Computed values

Calculations on orthorhombic ZnSiN2 (Pna21) with r2SCAN (on a learned potential's structures, which DFT didn't relax again where its forces were small, with any size correction from that potential's own relaxations) yield a migration barrier for interstitial Cu along the easiest path of 0.528 eV.
Calculations on a Ge3Si13(021) slab (P1) with DFT-r2SCAN (remark: may be polar) yield a surface energy of 1.57 J/m2.
Calculations on N16Ti7VZn8 (P1) with r2SCANh yield a computed band gap of 1.47 eV.
Calculations on CrGe2Sc (Pbam) with DFT-r2SCAN yield a largest atomic moment of 2.74 μB, a magnetisation of 0.00 T, a size of the spin polarisation at Fermi level of 0.00 % and a lead of parallel spins over the best other order of -115 meV per magnetic atom.
Calculations on Al4BiCu8In4Te15 (P1) with HSEsol yield an energy of formation of -0.39 eV/atom.
With an optimally tuned hybrid (PBE-based), we obtain for Cu2GeS4Sr (P3221) a tuned share of exact exchange at short range of 26.6 % and a spread of the Wannier function that it's tuned on of 0.72 Å².
With r2SCAN+rVV10, we obtain for an Ag3As2K3(0001) slab (R-3m) an ionization energy of 2.65 eV.
Calculations on Ba2ZnGa (P21/m) with DFT-r2SCAN (remark: the magnetic order is undecided) yield a net moment of 0.14 μB/atom.
Calculations on a CuIrMg2O6(10-2) slab (P21/c) with DFT-r2SCAN yield a surface energy of 1.29 J/m2.
Calculations on In5PtY (P4/mmm) with DFT-r2SCAN yield a density of 8.72 g/cm³, an energy above competing phases of 25 meV/atom, a cohesive energy of 3.66 eV/atom and a states at Fermi level of 0.38 per eV per atom.
Calculations on Co2PtTe6 (P-31m) with r2SCAN+rVV10 yield a bulk modulus of 56 GPa.
With r2SCAN, with faces that a learned potential relaxed and DFT didn't, we obtain for Bi2O2Te (I4/mmm) a formation energy of a 5 nm particle, from slabs that a learned potential relaxed and DFT didn't of -0.862 eV per atom.
With DFT-r2SCAN, we obtain for a GeO8Th3(001) slab (I-42m) a surface energy of 1.27 J/m2.
Calculations on Ba3NaO6Sb (R-3c) with r2SCAN+rVV10 yield a depth of the self-trapped hole's level of 1.74 eV and a hole self-trapping energy of 0.529 eV.
With DFT-PBEsol, we obtain for NScZr2 (P63/mmc) a computed band gap of 0.00 eV.
Calculations on aluminum at an interstitial site in Ca5F22Zr3 (P21212) with r2SCAN, against HSE06's band edges yield a defect's deepest level, from the nearer band edge of 1.40 eV.
Calculations on a PtSiY2(001) slab (Amm2) with DFT-r2SCAN yield a surface energy of 0.95 J/m2.
With DFT-r2SCAN, we obtain for CoNi6Cu (R-3m) (remark: the magnetic order is undecided) a largest atomic moment of 1.98 μB, a magnetisation of 0.82 T, a size of the spin polarisation at Fermi level of 75 % and a lead of parallel spins over the best other order of 1 meV per magnetic atom.
With DFT-r2SCAN, we obtain for ZrB12 (Fm-3m) a shear modulus of 217 GPa and a Young's modulus of 500 GPa.
With DFT-r2SCAN, we obtain for DyAg2In (Fm-3m) a bulk modulus of 88 GPa.
Calculations on an AsCHf2(10-10) slab (P63/mmc) with DFT-PBEsol yield a work function of 4.30 eV.
Calculations on Hg8S15SeSr8 (P1) with DFT-r2SCAN yield a bulk modulus of 20 GPa.
With G0W0@r2SCAN, we obtain for Ga2Mg2S3Se2 (P-3m1) (start: r²SCAN) a least direct gap by G0W0 from r2SCAN of 3.09 eV and an excess of the least direct gap over the band gap by G0W0 from r2SCAN of 0.00 eV.
With DFT-r2SCAN, we obtain for Pt2Sn (Pnma) an energy of formation of -0.39 eV/atom.